Simulation summary

interstitial O near the a-SiO2/a-InGaZnO4 interface (model 2), z = 0.4 Å into a-SiO2 (z = 0 at interface 2), nearest bonded atoms 2 O at q = +2, 1 Si and 2 Zn at q = -2
functional: DFT-HSE06
remark: one site in one model; shallow levels aren't counted; includes a wider rearrangement of the stack; the defect moves or rebonds away from this site
equilibrium trap charge state with E_F at E_v of a-InGaZnO4: 2 e
q at E_F = E_CBM of amorphous InGaZnO4: -2 e